Simulation summary

- α-quartz silica (P3_221, No. 154), interstitial platinum atom, charge +1, spin 1/2, about C2 symmetry, nucleus: O with 2 Si at 1.61 to 1.62 Å, 3.28 Å from the atom with the most spin, mean of 2 alike: r2SCAN on HSE06 geometries (remark: in a test radical the isotropic part was over 25% off the all-electron value) isotropic ¹⁷O hyperfine coupling a -0.72 MHz, axial ¹⁷O hyperfine coupling b (A∥ = a + 2b) -0.46 MHz
- EtCOOH adsorbed on TiN(111), with a full layer of O in the places of the next N, molecularly adsorbed at 1.08 per nm²: r2SCAN+rVV10 (remark: an idealized termination; at best metastable, as a reacted form is lower in r2SCAN+rVV10; a bond of the surface opens) deformation energy of the surface 1.47 eV, deformation energy of the adsorbate 0.25 eV, interaction energy of the deformed adsorbate and surface -2.56 eV, nonlocal dispersion term of the adsorption energy -0.15 eV
- pristine Ru(0001), reaction [C2H2N3]H* + HfCp(NMe2)3 → [C2H2N3]Hf(C5H5)(NMe2)2* + HNMe2 (HfCp(NMe2)3 = (cyclopentadienyl)tris(dimethylamido)hafnium) at a full inhibitor layer of 1,2,4-triazole (bound by triazole → C2H3N3*; 3.8 per nm²), surface cell area 1.57 nm²: optB88-vdW//r2SCAN+rVV10 (remark: not checked against measurements) transition-state energy (relative to the separated reactants) 0.67 eV, activation barrier (from the adsorbed state) 1.76 eV, reaction energy (from the separated reactants to the adsorbed products) -0.09 eV, reaction energy (from the separated reactants to the separated products) 0.42 eV
- beta-gallium oxide, oxygen-tin pair (O_i–Sn_Ga), charge -1, on the O site with 3 Ga at 1.84 to 1.94 Å and the Ga site with 6 O at 1.94 to 2.07 Å, atom: Sn with 7 O at 2.06 to 2.21 Å, part of the defect: r2SCAN meta-GGA Bader charge of Sn (ground state) 2.55 e